DFT results

ordered Ga₀.₅Al₀.₅As(112̄0) slab (P3̄m1), 5.6 Å film
functional: HSE06
remark: doubtful: it includes the strain energy of another functional's geometry
E_surf: 0.59 J/m^2

indium(III) antimonide(110) slab (P4₂/mnm), 8.4 Å film
functional: GAM
remark: doubtful: it includes the strain energy of another functional's geometry
E_surf: 0.63 J/m^2

ordered RbAuSe₀.₅Te₀.₅(010) slab (Amm2), 10.5 Å film
functional: PBEsol
remark: doubtful: the cells may differ in a second way, such as a distortion that only some of them made, so their differences needn't come from the stated change
E_surf: 0.15 J/m^2

Cs2TlMnCl6 (Fm-3m), (110) surface, 7.5 Å film
functional: SevenNet-l3i5 (machine-learned potential)
E_surf: 0.07 J/m^2

CoNi₃Al₃(100) slab (Imm2), 5.3 Å film
functional: MACE-MPA-0 (machine-learned potential)
E_surf: 1.80 J/m^2

Ba₅Ca(110) slab (Amm2), 9.1 Å film
functional: LDA
remark: doubtful: it includes the strain energy of another functional's geometry
E_surf: 0.52 J/m^2

TaNbNi (Fmmm), (110) surface, 8.4 Å film
functional: HSE06
remark: doubtful: it includes the strain energy of another functional's geometry
E_surf: 2.73 J/m^2

Ti₆RuCu₅(010) slab (Cmm2), 13.1 Å film
functional: LDA
remark: doubtful: it includes the strain energy of another functional's geometry
E_surf: 2.22 J/m^2